## Se₃SnTi [Pnma]
the study of doping limits (r²SCAN, against HSE06's band edges) results
n-type doping limit below the conduction band minimum: -0.139 eV